Calculated properties

Within r2SCAN+rVV10, C4N5Se3 (P-1) (-2% biaxial strain in the (001) plane) is found to have a strain energy per atom of 2.232 meV/atom and a mean in-plane normal stress in the tension-positive convention of -1.356 GPa. fergusonite LuNbO4 (under uniaxial strain of -2% in the [010] direction) was studied in r²SCAN, where its strain energy per atom equals 3.322 meV/atom and its uniaxial stress (+ tensile, − compressive) equals -4.562 GPa. tetragonal Ni2NpSi2 (I4/mmm) (+2.25% biaxial strain parallel to (110), zero out-of-plane strain) was studied in SevenNet-0 (machine-learned potential), where its strain energy per atom equals 11.90 meV/atom and its mean in-plane normal stress in the tension-positive convention equals 5.575 GPa. Within PET-OMat-S (machine-learned potential), orthorhombic Ge2Si2Sn (Imm2) (under uniaxial strain of +3% in the [100] direction) is found to have a strain energy per atom of 6.601 meV/atom and a uniaxial stress (+ tensile, − compressive) of 2.813 GPa. tetragonal BaBi2Zn2 (I4/mmm) (under uniaxial strain of +1.5% in the [110] direction) was studied in PBEsol (remark: doubtful: the k-mesh, or the interpolation on it, may be too coarse), where its strain energy per atom equals 0.086 meV/atom and its uniaxial stress (+ tensile, − compressive) equals 0.160 GPa. Y2NbVO8 (I-4m2) (+1% biaxial strain in the (110) plane, other dimensions held) was studied in PBEsol, where its strain energy per atom equals 2.407 meV/atom and its mean in-plane normal stress in the tension-positive convention equals 3.036 GPa. Within PBEsol, wurtzite-stannite Cu2CdGeS4 (Pmn21) (-1% biaxial strain in the (010) plane) is found to have a strain energy per atom of 1.725 meV/atom and a mean in-plane normal stress in the tension-positive convention of -1.332 GPa. tetragonal Ca4O5Zn (I4) ((001) biaxial strain, ε = +1%) was studied in r²SCAN, where its strain energy per atom equals 1.919 meV/atom and its mean in-plane normal stress in the tension-positive convention equals 2.517 GPa. Within mBEEF, rhombohedral GeSe2Sn (R-3m) (under uniaxial strain of +1% in the [11-20] direction) is found to have a strain energy per atom of 0.358 meV/atom and a uniaxial stress (+ tensile, − compressive) of 0.529 GPa. orthorhombic Hg3S2Se2Zn (Cmm2) (under uniaxial strain of -2% in the [100] direction) was studied in r²SCAN, where its strain energy per atom equals 1.611 meV/atom and its uniaxial stress (+ tensile, − compressive) equals -0.958 GPa. orthorhombic RhTa5 (Cmmm) (under uniaxial strain of +3% in the [100] direction) was studied in BEEF-vdW, where its strain energy per atom equals 6.632 meV/atom and its uniaxial stress (+ tensile, − compressive) equals 4.374 GPa. Within PBEsol, cubic CoCu4Nb (F-43m) (+3% biaxial strain parallel to (001), zero out-of-plane strain) is found to have a strain energy per atom of 28.37 meV/atom and a mean in-plane normal stress in the tension-positive convention of 11.57 GPa. rhombohedral As4CdGa4Se (R3m) (under uniaxial strain of +3% in the [11-20] direction) was studied in PBEsol, where its strain energy per atom equals 5.692 meV/atom and its uniaxial stress (+ tensile, − compressive) equals 2.617 GPa. trigonal Co2NbNiSi5 (P3m1) (under uniaxial strain of +1.5% in the [1-100] direction) was studied in GFN1-xTB (tight binding), where its strain energy per atom equals 0.971 meV/atom and its uniaxial stress (+ tensile, − compressive) equals 1.538 GPa. rhombohedral AlAs3Ga3Sb (R3m) ((0001) biaxial strain, ε = +2.4%) was studied in PET-OMat-S+D3(BJ) (machine-learned potential), where its strain energy per atom equals 11.60 meV/atom and its mean in-plane normal stress in the tension-positive convention equals 3.037 GPa. Within PET-OMat-S (machine-learned potential), orthorhombic PtSn4 (Ccce) (under +2.25% shear between [010] and [001]) is found to have a strain energy per atom of 0.801 meV/atom and a τ_shear of 0.437 GPa.